With PBEsol on HSE06 geometries, we obtain for a Hg dopant on a Sn site (Hg_Sn) in cassiterite (stannic oxide) (charge -1, spin 1/2, about C2h symmetry, nucleus: Sn with 6 O at 2.03 to 2.08 Å, 3.72 Å from the atom with the most spin, mean of 2 alike) an integrated spin magnetization in the atom's Voronoi volume of 0.001 electrons.

Calculations on an unsupported 3-cation-layer (100) slab cleaved from ferroelectric o-Hf0.5Zr0.5O2 (Pca21) (polarization along the c axis, alternating Hf/Zr layers, bare surfaces) with r²SCAN+rVV10 (remark: not checked against measurements; it may have no barrier to the lower form; only metastable) yield an interplanar spacing of cation planes 1 and 2, indexed from the surface the polarization points toward of 2.676 Å and an interplanar spacing of cation planes 2 and 3, indexed from the surface the polarization points toward of 2.606 Å.

With PBEsol, we obtain for titanium at the coherent Rh(111)//Ru(0001) interphase boundary (A = 0.75 nm² per solute, coincidence lattice of 1:1 surface meshes, azimuthal rotation 0°, Ru strained by -0.6% and -0.6%) (remark: the same calculation in r2SCAN missed its lab check; an idealized interface, with no sites tried inside the Ru; the conductor would break within itself first) a Rice-Wang strengthening energy per solute atom (positive = strengthening, negative = embrittling), solute remaining on the Rh surface of -0.52 eV.

Calculations on gaseous RuF2(CO)4 (name: tetracarbonyldifluororuthenium) with binary-encounter-Bethe (BEB) theory on G0W0 levels//ωB97X-D3(BJ) (remark: not checked against measurements) yield a peak electron-impact TICS of 19.3 Å² and an energy of the electron-impact ionisation cross-section maximum of 98 eV.

With r²SCAN+rVV10, we obtain for a single Os adatom on a MoSe2 monolayer (remark: this method missed its lab check on metal adatoms; one such structure, met by chance) an adsorption energy relative to the gas-phase atom after incorporation into or restructuring of the surface of -4.012 eV.

With r²SCAN, we obtain for Mg substituted at the Mo position in non-crystalline Mo2C (arithmetic mean over sites) (remark: a learned potential made the glass) a QTAIM charge of Mg of 1.59 e, a QTAIM atomic volume of Mg of 4.9 Å3, an on-site magnetic moment of Mg of 0 μB and a dNN of Mg of 2.25 Å.

With ωB97M-V/SMD//B3LYP-D4, we obtain for silicon oxidation by aqueous H2O2 in the cluster approximation (Si-Si bond of Si(SiH3)(OH)2-SiH3) (no additional explicit waters, 1 M etchant, concerted oxidation) (remark: this method missed its lab check) an electronic energy of the pre-reaction complex with respect to the separated reactants of -24.7 kJ mol⁻¹ and an Eel(product complex) − Eel(separated reactants) of -582.6 kJ mol⁻¹.

With DD-r²SCAN, we obtain for a S dopant on a N site neighboring a F dopant on a N site (S_N–F_N) in gallium(III) nitride (most stable geometry for each charge state) (remark: not checked against measurements) a minimum eigenvalue of the elastic dipole tensor P(q = +1), electron chemical potential at the VBM (positive for a defect that expands the host) of 15.0 eV, a middle eigenvalue of the elastic dipole tensor, charge state +1, EF at the valence band maximum (positive for lattice expansion) of 24.1 eV and a maximum principal elastic dipole, charge +1, EF − E_VBM = 0 (positive for expansion) of 31.6 eV.

With r²SCAN+rVV10, we obtain for one N2 molecule in vitreous GeSe (at one cell's bottleneck, in a ring of 10 Ge and 6 Se atoms, centred 2.32 Å from the nearest atom of the undisturbed glass, closest contact N to Se 2.79 Å) (remark: a learned potential made the glass) a length of the activated jump of 9.2 Å, a maximum net host-atom displacement Δr_max for the jump of 0.3 Å, a saddle-point energy of that single hop relative to its higher-energy endpoint (lower-precision settings) of 0.66 eV and an activation energy for that single hop out of the deeper well (coarser computational settings) of 1.18 eV.

With r²SCAN, we obtain for an O atom (bonded to 2 In and 1 Zn; to 2 In and 2 Zn without the defect; 2.88 Å from the defect) at an O vacancy (charge +2; the missing O was bonded to 3 In; nearest metals In at 2.0 Å, In at 2.3 Å, Zn at 3.3 Å, In at 3.3 Å and In at 3.6 Å) in amorphous InZnO_x (In/Zn = 2/1) (remark: not checked against measurements; a learned potential made the glass; the structure isn't a minimum in HSE06; includes a lasting rearrangement of the glass; without the cell's charged background, about 0.2 eV higher per unit of positive charge; with the core hole its sign may differ) an initial-state ΔBE(O 1s) vs. the O mean in the defect-free film of -0.36 eV and an initial-state O 1s core-level binding energy shift relative to the same atom in the defect-free structure of -0.23 eV.

Calculations on an orthorhombic (Pca2_1) Hf0.5Zr0.5O2(001) ferroelectric capacitor with W(110) electrodes at zero bias (8 cation planes thick, ordered alloy, bcc W strained to fit the film, single domain, polarization counted from cubic fluorite, with Ga in place of all the outermost cations and 1/2 O removed for each outermost cation at its top interface, polarized away from the top interface) with PBEsol on r²SCAN+rVV10 geometries (remark: not checked against measurements; an interface reacted) yield an out-of-plane electric field in the film (negative when opposite to the polarization) of -4.7 MV/cm.

Calculations on atomic N on the Si-terminated hexagonal MoSi2(10-11) surface (the most weakly bound atom of an adsorbed layer of 5.6 N atoms/nm² (4 per cell), with the others left on the surface, most stable site) with rev-vdW-DF2 (remark: the layer reconstructs the surface, and other reconstructions may be lower; metastable, as a structure with another adatom moved lies lower) yield a height of the nitrogen atom over the uppermost atoms of the pristine surface of -0.03 Å, a N–Si nearest-neighbour distance of 1.85 Å, a N–Mo nearest-neighbour distance of 2.29 Å, a distance from N to its nearest N neighbor in the adlayer of 2.72 Å and a Bader net atomic charge Q(N) of -2.01 e.

Calculations on ABC-type thermal ALD of Ir on Ir(111) (A = Ir(CH2CHCH2)(CO)3, B = O3, C = H2) (doses: 10 Pa for 2 s then 100 Pa for 10 s then 100 Pa for 10 s, with 5 s purges) with a mean-field microkinetic model on RPBE//rev-vdW-DF2 (worse than guessing on published processes) (remark: this model missed its lab check; the model has no sink for the precursor's carbon, so any that stays limits growth) yield a lowest deposition temperature within the ALD window, scanned from 50 to 400 °C of 50 °C.

With HSE06, we obtain for Pt on Si's site next to interstitial F in diamond cubic Si in Fd-3m (net spin 1 μB at charge 0 and 0 μB at charge -1, in a metastable form at charge -1) (remark: from an extrapolated curve; such barriers missed their lab check, and real ones can be far lower) a ΔEb for electron capture, q = 0 (classical, from potential energy curves along the configuration coordinate) of 0.00 eV and a ΔEb for hole capture, q = -1 (classical, from potential energy curves along the configuration coordinate) of 1.18 eV.

Calculations on an In atom (bonded to 6 O; 3.80 Å from the defect) at an O vacancy holding two H (charge +2; as one H on metal and a hydroxyl; the missing O was bonded to 2 In and 1 Ga; nearest metals In at 2.0 Å, In at 2.1 Å, Ga at 2.8 Å, Ga at 3.0 Å and Ga at 3.4 Å) in amorphous In-Ga-Zn oxide (In:Ga:Zn = 3:2:1) with r²SCAN (remark: not checked against measurements; a learned potential made the glass; without the cell's charged background, about 0.2 eV higher per unit of positive charge; with the core hole its sign may differ) yield an initial-state ΔBE(In 1s) vs. the In mean in the defect-free film of 0.03 eV and an initial-state In 1s core-level binding energy shift relative to the same atom in the defect-free structure of -0.01 eV.

With HSE06-D3(BJ)//r²SCAN+rVV10, we obtain for the reaction GaMe3 → GaMe2* + Me* (dissociative adsorption) on clean, OH-free siloxane surface of α-quartz SiO2(0001) (in-plane supercell area of 1.44 nm²) (remark: another bond may react more easily; may be largely strain; one edge is a state of the slab's back) a theoretical thin-slab band gap including surface states with the products adsorbed of 6.77 eV.